Calculated properties

r2SCAN predicts that the (0001) surface of PbTiTeO6 in P-31c has an ionization energy of 6.04 eV.
r2SCAN+rVV10 predicts that a (100)-oriented surface of PdTe$_{2}$O$_{5}$ in C2/c, No. 15 has an ionization energy of 4.71 eV.